Sn3SO6 in Cmcm / rev-vdW-DF2 / formation enthalpy -1.5 eV atom⁻¹
CaFe2SiO6 in Cc / PBE+U / formation enthalpy -2.5 eV atom⁻¹
Ti<sub>3</sub>Ta<sub>3</sub>C<sub>4</sub>N<sub>2</sub> in P4mm / PBE / formation enthalpy -1.0 eV atom⁻¹
Ti<sub>5</sub>HfCN<sub>5</sub> in P3m1 / PET-OMAD-S (machine-learned potential) / formation enthalpy -1.8 eV atom⁻¹
rock-salt GaAs in Fm-3m / PET-OMAD-S (machine-learned potential) / formation enthalpy 0.0 eV atom⁻¹ [measured: GaAs (F-43m): formation enthalpy -71 kJ/mol, or -0.368 eV/atom (298 K)]
ordered Mg<sub>0.5</sub>Zn<sub>0.5</sub>O in P3m1 / WC (remark: doubtful: it includes the strain energy of another functional's geometry) / formation enthalpy -2.1 eV atom⁻¹
ZnCdBi4Se8 in C2 / PBEsol / formation enthalpy -0.3 eV atom⁻¹
LiFeMo<sub>2</sub>O<sub>8</sub> in P-1 / PBE+U / formation enthalpy -2.1 eV atom⁻¹